First-principles data

According to rev-vdW-DF2, HCOO on ethylbenzene-modified Mo(110) (1.7 ethylbenzene molecules nm⁻²) (1.75 nm² cell, PhEt: ethylbenzene) (remark: the search may have missed a lower arrangement of the layer) has a d(O_ads–Mo_surf), shortest of 2.15 Å, a d(C_ads–Mo_surf), shortest of 2.28 Å, a length of the O–C bond in the adsorbed state of 1.38 Å and a length of the C–H bond in the adsorbed state of 1.10 Å.